Computed values

When an O atom (bonded to 3 Ga; 2.65 Å from the defect) at an O vacancy holding two H (charge +2; as one H on metal and a hydroxyl; the missing O was bonded to 2 Ga and 1 Zn; nearest metals Zn at 1.7 Å, Ga at 1.8 Å, Ga at 3.1 Å, Ga at 3.3 Å and Ga at 3.3 Å) in amorphous oxide of Ga and Zn in the atomic ratio 2:1 is calculated with HSE06 on r²SCAN geometries (remark: such values missed their lab check; a learned potential made the glass; includes a lasting rearrangement of the glass), the NQCC C_Q for ¹⁷O is 5.56 MHz.